DFT results

One impact of a neutral 5 eV F atom on fluorinated monoclinic HfO2(-111) surface with 18.3 F atoms per nm² (incident along the normal, on a line that passes 1.14 Å from F 1.0 Å above the top and 1.30 Å from Hf 0.5 Å below the top, slab at 0 K) was studied in r2SCAN molecular dynamics (remark: the total energy wasn't well conserved; one trajectory, not a mean), where its greatest recoil energy of any of the slab's O atoms equals 1.41 eV, its greatest recoil energy of any of the slab's Hf atoms equals 0.24 eV and its greatest recoil energy of any of the slab's F atoms equals 1.37 eV.